DFT results

## LaAlGe2 (P-3m1)
r²SCAN results
spread of the superconducting gap over the Fermi surface in r2SCAN, with any correction for spin-orbit coupling: 92 %
London penetration depth without defects in r2SCAN, with any correction for spin-orbit coupling: 76 nm
coherence length without defects in r2SCAN, with any correction for spin-orbit coupling: 88 nm
product of λ and the phonons' mean square energy in r2SCAN, with any correction for spin-orbit coupling: 199 meV²
logarithmic mean energy of the phonons that couple in r2SCAN, with any correction for spin-orbit coupling: 9.0 meV

## GaPdSc (Pnma)
r²SCAN results
spread of the superconducting gap over the Fermi surface in r2SCAN, with any correction for spin-orbit coupling: 57 %
London penetration depth without defects in r2SCAN, with any correction for spin-orbit coupling: 54 nm
coherence length without defects in r2SCAN, with any correction for spin-orbit coupling: 312 nm
product of λ and the phonons' mean square energy in r2SCAN, with any correction for spin-orbit coupling: 110 meV²
logarithmic mean energy of the phonons that couple in r2SCAN, with any correction for spin-orbit coupling: 8.2 meV
depairing current density without defects: 11 MA/cm²

## In₂Sc₂N (R3̄m)
r²SCAN results
spread of the superconducting gap over the Fermi surface in r2SCAN, with any correction for spin-orbit coupling: 98 %
London penetration depth without defects in r2SCAN, with any correction for spin-orbit coupling: 47 nm
coherence length without defects in r2SCAN, with any correction for spin-orbit coupling: 670 nm
product of λ and the phonons' mean square energy in r2SCAN, with any correction for spin-orbit coupling: 373 meV²
logarithmic mean energy of the phonons that couple: 17.4 meV

## Ti₅O (C2/c)
r²SCAN results
spread of the superconducting gap over the Fermi surface in r2SCAN, with any correction for spin-orbit coupling: 91 %
London penetration depth without defects: 119 nm
coherence length without defects in r2SCAN, with any correction for spin-orbit coupling: 229 nm
product of λ and the phonons' mean square energy in r2SCAN, with any correction for spin-orbit coupling: 263 meV²
logarithmic mean energy of the phonons that couple in r2SCAN, with any correction for spin-orbit coupling: 18.1 meV